{"formula": "monoclinic Ga2O3", "case": "C_{O}-F_{O} associate, charge 0, spin 1/2, on the O site with 3 Ga at a mean 1.91 Å and the O site with 3 Ga at a mean 1.87 Å, about C1 symmetry, nucleus: Ga with 1 C at 1.87 Å and 3 O at 1.87 to 1.90 Å, 1.87 Å from the atom with the most spin", "xc": "DD-PBE0 on HSE06 geometries", "remark": "this charge is never the stable one", "⁶⁹Ga nuclear quadrupole coupling eQV_zz/h [MHz]": -43.5, "spin density integrated over the atom's Voronoi cell [electrons]": 0.013}
{"formula": "wurtzite GaN", "case": "Al_{Ga}-N_{i} associate, charge +2, spin 1/2, about C1 symmetry, nucleus: Ga with 4 N at 1.89 to 2.06 Å, 2.84 Å from the atom with the most spin", "xc": "HSE06", "⁶⁹Ga nuclear quadrupole coupling eQV_zz/h [MHz]": 67.2, "asymmetry parameter of the electric-field-gradient (EFG) tensor": 0.03, "spin density integrated over the atom's Voronoi cell [electrons]": 0.039, "s contribution to the site's PAW-sphere spin magnetisation [electrons]": 0.005, "PAW-sphere p spin population of the atom [electrons]": 0.033, "d-projected spin magnetization within the atom's PAW sphere [electrons]": 0.009}
{"formula": "InGaZnO4", "sg": "P2/m", "case": "Si_{Ga}-F_{i} associate, Ga and Zn ordered in rows, charge +1, spin 1/2, about C1 symmetry, nucleus: Ga with 5 O at 1.87 to 2.13 Å, 3.58 Å from the atom with the most spin", "xc": "HSE06", "remark": "a lower, rearranged state exists", "⁶⁹Ga nuclear quadrupole coupling eQV_zz/h [MHz]": 7.16, "asymmetry parameter of the electric-field-gradient (EFG) tensor": 0.15, "spin density integrated over the atom's Voronoi cell [electrons]": 0.002, "s contribution to the site's PAW-sphere spin magnetisation [electrons]": -0.001, "d-projected spin magnetization within the atom's PAW sphere [electrons]": 0.003}
{"formula": "zincite (ZnO)", "case": "Ga_{Zn}-V_{Zn} associate, charge +1, spin 1, about Cs symmetry, nucleus: Ga with 4 O at 1.81 to 1.90 Å, part of the defect, 4.77 Å from the atom with the most spin", "xc": "r2SCAN on HSE06 geometries", "⁶⁹Ga nuclear quadrupole coupling eQV_zz/h [MHz]": -19.9, "spin density integrated over the atom's Voronoi cell [electrons]": 0.000}